| crystal | system | functional | remark | result |
|---|---|---|---|---|
| vacant oxygen site near the boundary between the Al<sub>2</sub>O<sub>3</sub> overlayer and arsenic-terminated In<sub>0.5</sub>Ga<sub>0.5</sub>As(001) | 3.6 Å into the amorphous Al2O3 from interface 2, the lower As-terminated (001) face of In0.5Ga0.5As against Al2O3, at a site bonded to 3 Al | hybrid DFT (HSE06) | one site in one model; one charge is only metastable; the glass itself may hold the carrier; includes a wider rearrangement of the stack; not converged with the cell's size; a lower structure may be missing; this method missed its lab check | transition level above valence band of In0.5Ga0.5As (+2/0) 0.96 eV; transition level below conduction band of In0.5Ga0.5As (+2/0) -0.44 eV; transition level above valence band of amorphous Al2O3 (+2/0) 4.68 eV; transition level below conduction band of amorphous Al2O3 (+2/0) 0.75 eV |
| a P vacancy with added F near the interface of pseudomorphic In0.5Ga0.5As on InP(001) | 2.3 Å into the InP from interface 1 | HISS | one site in one model; a metastable level in HSE06; the same calculation in HSE06 missed its lab check | transition level above valence band of In0.5Ga0.5As (+2/+1) 0.73 eV |